Compound, Symmetry, System, Functional, Remark, Work function φ [eV]
Rh₂Si, "Pnma, No. 62", "(102)-oriented surface, outer planes as cut: Rh/Si/Si2/Si at depths of 0.0/0.2/0.4/0.6 Å, axes: 5.5 × 3.9 × 7.4 Å", RPBE//rev-vdW-DF2, not checked against measurements, 4.7
nickel disilicide, -, "(553)-oriented surface, fluorite structure, unreconstructed, terrace ending in a whole Si-Ni-Si layer, vicinal to (111), third lowest-energy edge termination in PBEsol at midway chemical potentials, whose least coordinated atom is Si with 4 neighbours, with 1 more Si atom per period than the crystal and its terraces would have", r2SCAN+rVV10 on rescaled PBEsol geometries, not checked against measurements, 4.9